Calculated properties

- a free-standing (110) film of 8 cation layers cut from polar orthorhombic (Pca21) ZrO2, polar axis c, with 1 H2O taken up on each face per 37 Å² cell: r²SCAN+rVV10 (remark: not checked against measurements; sensitive to the arrangement of H; the k-mesh can miss a band edge) electron affinity (from the bulk band edge, mean of both faces) 1.99 eV
- a free-standing (111) film of 8 cation layers cut from monoclinic (P21/c) HfO2, with 4 H2O taken up on each face per 49 Å² cell: one-shot HSE06 on r²SCAN+rVV10 orbitals and geometries (remark: not checked against measurements; sensitive to the arrangement of H; the k-mesh can miss a band edge) electron affinity (from the bulk band edge, mean of both faces) 1.30 eV
- m-Hf0.5Zr0.5O2 (110) slab in vacuum (P21/c, 4 cation layers), Hf and Zr in alternate planes, bare: r²SCAN+rVV10 (remark: not checked against measurements; the k-mesh can miss a band edge) electron affinity (from the bulk band edge, mean of both faces) 1.88 eV